{"compound": "H6 Hf2 Te3 Ti1", "space_group": "Cm, No. 8", "method": "LDA", "remark": "doubtful: it includes the strain energy of another functional's geometry", "formation energy referenced to the R3m phases of HfTeH2 and TiTeH2 [meV atom⁻¹]": 12.43}